Computed values

formula	symmetry	method	calculated minimum direct band gap [eV]
Rb2AsSnH	P21/m	HSE12	1.261